First-principles data

Y2Cu7Al (P-4m2), substitutional lithium on the copper site (Li(Cu)) (site 2 of 5), substituted fraction x = 1/28; GAM; substitution energy 0.1 eV
Co2GeSi (R3), neutral vacancy on the germanium sublattice (V(Ge)) (site 2 of 2), 32-site supercell; DFT-LDA (remark: doubtful: the moment doesn't fit the electron count, so bands are partly filled on this k-mesh); net spin moment of the cell 3.836 μB; largest spin moment on one atom 0.411 μB
Na3VF6 (P2_1/c), substitutional zirconium on the vanadium site (Zr(V)), substituted fraction x = 1/4; DFT (PBEsol); substitution energy -2.9 eV
Cs2RbGaF6 (Fm-3m), neutral vacancy on the rubidium sublattice (V(Rb)), 40-site supercell; DSH; calculated widest gap near the Fermi level 9.335 eV; calculated gap between filled and empty levels 1.928 eV; net spin moment of the cell 1 μB; largest spin moment on one atom 0.447 μB
Pd13Sn2 (P-1), neutral vacancy on the palladium sublattice (V(Pd)) (site 3 of 7), Pd-rich environment, 30 atoms per supercell; hybrid DFT (HSE06) (remark: doubtful: it includes the strain energy of another functional's geometry); formation energy 1.1 eV
RuBC (Amm2); hybrid DFT (HSE06); elastic Debye temperature 750.8 K
Ca2HfThBr12 (Pmm2), neutral Br vacancy (site 3 of 8), 32-atom cell, from the pure elements; rVV10; formation energy 3.2 eV
La2PtAs2(10-10) surface (P6_3/mmc), 11.3 Å thick film; hybrid DFT (HSE06); calculated band gap 0.0 eV
Cd3ZnS4 (P3m1), substitutional tellurium on the sulfur site (Te(S)) (site 5 of 8), substituted fraction x = 1/24; hybrid DFT (HSE06); calculated widest gap near the Fermi level 2.212 eV; calculated gap between filled and empty levels 2.212 eV
Zn8S3Se5 (R3m), neutral vacancy on the selenium sublattice (V(Se)) (site 4 of 5), 48-atom cell, μ_i = μ_i(pure element); DFT (PBEsol); formation energy 3.4 eV
Fe2NiTe2, substitutional cobalt on the iron site (Co(Fe)) in a sheet, substituted fraction x = 1/8; DFT-LDA; density of states within about 0.4 eV of the Fermi level 0.873 states/eV per atom; spin polarisation near the Fermi level -27.97 %; net spin moment of the cell 17.83 μB; largest spin moment on one atom 2.420 μB
Ir4Rh (R-3m), neutral oxygen at an interstitial site (O(i)), Rh-rich environment, 35 atoms per supercell; DFT (r2SCAN); formation energy 1.6 eV
AgSO4 (I-4), (100) surface, 11.7 Å film; hybrid DFT (HSE06); work function 7.9 eV
Rb2Ni3S4(110) surface (Fmmm), 5.0 Å thick film; WC; electron affinity 2.6 eV
In4Ga3P2As5 (R3m), neutral vacancy on the arsenic sublattice (V(As)) (site 4 of 5), 42-site supercell; DFT (r2SCAN) (remark: doubtful: the moment doesn't fit the electron count, so bands are partly filled on this k-mesh); net spin moment of the cell 0.875 μB; largest spin moment on one atom 0.091 μB
In3GaAl3P7 (Imm2); DFT (r2SCAN); lattice constant a 3.992 Å; lattice constant b 3.995 Å; lattice constant c 39.68 Å
PtPdCu6 (P4/mmm), substitutional manganese on the palladium site (Mn(Pd)), substituted fraction x = 1/4; DFT (PBEsol); density of states within about 0.4 eV of the Fermi level 0.401 states/eV per atom; spin polarisation near the Fermi level -11.43 %; net spin moment of the cell 4.544 μB; largest spin moment on one atom 3.755 μB
In4PAsSb2(11-20) surface (P3m1), 8.8 Å thick film; HISS+SOC (remark: doubtful: it includes the strain energy of another functional's geometry); surface energy 0.4 J/m²
IrGe2(110) surface (Fm-3m), 4.2 Å thick film; DFT (r2SCAN); mean distance to the nearest neighbour 2.466 Å; distance between the film's outermost nuclei 1.985 Å; shortest distance between two atoms 2.466 Å
TiMoAl4 (I-4m2), substitutional tungsten on the molybdenum site (W(Mo)), substituted fraction x = 1/4; optB88-vdW; density of states within about 0.4 eV of the Fermi level 0.628 states/eV per atom
Ba2HfSe4 (P21/m); ωB97X; calculated widest gap near the Fermi level 7.749 eV; calculated gap between filled and empty levels 7.749 eV
Sc5Co4Sn (P4/mmm); N12 (remark: doubtful: it includes the strain energy of another functional's geometry); formation energy -0.4 eV per atom
NbWCo4 (P-3m1); DFT (PBEsol); density of states within about 0.4 eV of the Fermi level 1.486 states/eV per atom
LaRh2B2N (I4/mmm); DFT (r2SCAN); lattice constant a 3.901 Å; lattice constant c 9.923 Å; density 8.364 g/cm³; mean distance to the nearest neighbour 1.922 Å; shortest distance between two atoms 1.456 Å